First-principles data

formula & symmetry & method & lattice constant a [Å] & lattice constant c [Å] & density [g/cm³] & mean distance to the nearest neighbour [Å] & mean distance from Zn to its 4 nearest neighbours [Å] \\
\hline
ordered Hg$_{0.5}$Zn$_{0.5}$Te & P-4m2, No. 115 & PBE & 4.513 & 6.444 & 6.593 & 2.734 & 2.693 \\